{"formula": "the reaction SiCl3I* → SiCl3* + I* on Si-terminated PtSi(011) (axes b < a < c)", "xc": "rev-vdW-DF2", "Si–I distance in the transition state, breaking bond [Å]": 2.56, "ν_imag of the transition state (magnitude, slab frozen) [1/cm]": 119, "Bader charge on the adsorbate in the transition state (net) [e]": -0.01, "ZPE correction to Ea,fwd [eV]": -0.02}
{"formula": "the transition state in the aqueous cleavage of the Si-O bond of Si(CH3)3-OH (a cluster model of a low-k organosilicate) by H3PO4", "case": "3 further explicit waters, etchant at 1 mol/L, direct path with no adduct; at this point: Si-O forms and Si-O breaks", "xc": "B3LYP-D4/C-PCM", "remark": "a structure keeps a stray imaginary mode", "interatomic distance r(Si-O) for the bond to the departing group [Å]": 1.863, "imaginary-mode frequency νi (magnitude) [1/cm]": 73, "internuclear distance of the nascent Si–O bond [Å]": 2.371, "angle between the forming bond and the leaving-group bond [°]": 176}
{"formula": "tantalum disilicide (TaSi2)", "sg": "P6222, No. 180", "case": "Mn at the Ta position (MnTa)", "xc": "DFT-r2SCAN", "remark": "not checked against measurements", "defect formation energy of dissolved Mn, chemical potentials fixed by bulk Mn and bulk Ta [eV]": 1.54}
{"formula": "zinc blende GaN with Zn on 16.7% of the cation sites and Nb on 8.33% of the cation sites", "case": "stress-free, one quasi-random Ga36Zn8Nb4N48 cell", "xc": "DFT-r2SCAN", "remark": "not checked against measurements", "cell length a [Å]": 4.548}
{"formula": "monoclinic HfO2", "sg": "P21/c", "case": "interstitial Ag, net spin 0 μB at charge +1 and 1 μB at charge 0", "xc": "DD-r²SCAN + one-dimensional multiphonon theory with HSE06 coupling", "remark": "one charge is never the lowest (negative U); from an extrapolated curve; near or past the s-wave limit, so it only shows fast capture; such values missed their lab check badly, and real capture can be far faster", "electron-capture cross section of the +1 charge state at 300 K, direct multiphonon process [cm²]": 1e-12}
{"formula": "gas-phase dissociative electron attachment e⁻ + GeCl3(Me-amd) → GeCl2(Me-amd) + Cl⁻", "case": "Me-amd: N,N'-dimethylacetamidinato", "xc": "PBE0-D3(BJ)//ωB97X-D3(BJ)", "remark": "not checked against measurements", "thermodynamic threshold (T = 0 K) [eV]": 0.18}
{"formula": "zircon (ZrSiO4)", "case": "Al at the Si position (AlSi)", "xc": "DD-RSH-CAM", "remark": "a lower state may be missing; the carriers may be the host's own; a charge may not be stable; this method missed its lab check", "E(+/0) - E_VBM [eV]": 0.45, "E_CBM - E(+/0) [eV]": 7.53}
{"formula": "rearranged model of OH-containing a-SiO2 with HF adsorbed at an areal density of 4.1 nm⁻²", "case": "removal of one surface atom as SiF4(g), lateral cell area of 1.45 nm²", "xc": "RPBE//r²SCAN+rVV10", "remark": "not checked against measurements; a rebuilt layer, which a real surface needn't reach; an upper bound; one patch of a glass that a learned potential made", "E_rem, lowest value among the sites found, any ligands sourced from the surface [eV]": 3.72}
{"formula": "wurtzite-type AlN with dysprosium substituted on 8.33% of the cation sites", "case": "zero stress, single Al44Dy4N48 SQS, lowest-energy unconstrained switching path found, 48 f.u. reversed", "xc": "HSE06 on r²SCAN+rVV10 geometries", "remark": "4f levels left out", "calculated energy gap (at the transition state) [eV]": 4.55}
{"formula": "bare Ru(0001)", "case": "ordered monolayer of the sulfonic acid C12H26O3S (R-SO3H → RSO3* + ½ H2, R = dodecyl)", "xc": "BEEF-vdW on rev-vdW-DF2 geometries", "remark": "this kind of calculation missed its lab check", "energetically most favorable coverage on a per-molecule basis (out of 3.17, 3.97 and 4.54) [molecules/nm²]": 3.97}
{"formula": "Hf0.5Zr0.5O2:Zn (Pca2₁, 3.12% cation-site substitution, 1.56% of O sites vacant for charge balance)", "case": "film orientation (111), 0% biaxial strain, Zr16Hf15ZnO63 simulation cell, one quasi-random structure", "xc": "DFT-PBEsol", "remark": "not checked against measurements", "cell length a [Å]": 5.241, "lattice parameter b [Å]": 5.038, "lattice parameter c [Å]": 5.066}
{"formula": "the gas-phase dissociation Hf(OiPr)2 → Hf(OiPr) + OiPr", "xc": "PBE0-D3(BJ)//ωB97X-D3(BJ)", "remark": "not checked against measurements", "bond dissociation energy at 0 K [eV]": 5.07}
{"formula": "zinc-blende gallium phosphide", "case": "Ga-site vacancy (VGa), charge state -3", "xc": "DFT-r2SCAN", "average partial charge from Bader analysis of 4 phosphorus atoms 2.1 Å away from the defect center [e]": -0.67, "average partial charge from Bader analysis of 6 gallium atoms 3.7 Å away from the defect center [e]": 0.77, "average partial charge from Bader analysis of 6 gallium atoms 3.8 Å away from the defect center [e]": 0.77}
{"formula": "4H-SiC", "sg": "P63mc", "case": "Mo on Si's site, 4H polytype, quasi-cubic (k) Si site, charge +2", "xc": "PBEsol (partly with r²SCAN force constants) + T-matrix", "remark": "not checked against measurements; the defect's scattering is probably a little low; a weak resonance can come from the cell's size; from a small supercell, whose images affect the defect strongly", "phonon-scattering resonance frequency f_res [THz]": 4.4}
{"formula": "amorphous In-Ga-Zn-O (In:Ga:Zn = 1:1:2)", "case": "Zn atom (bonded to 4 O at 1.95 to 2.10 Å), no defects, quench #6", "xc": "LAK on r²SCAN geometries", "remark": "such values missed their lab check; a learned potential made the glass", "⁶⁷Zn quadrupole coupling C_Q (eQV_zz/h) [MHz]": 24.4}
{"formula": "A15 Nb3Al", "sg": "Pm-3n", "xc": "DFT-HSE06", "remark": "not checked against measurements; the lattice has imaginary phonons at 295 K in one or more functionals; this method has a lower state, which isn't used", "total Fermi surface area, summed over both spins [Å⁻²]": 40.7, "mean Fermi velocity vF [×10⁵ m/s]": 3.45, "density of states at the Fermi level [states/(eV atom)]": 1.51}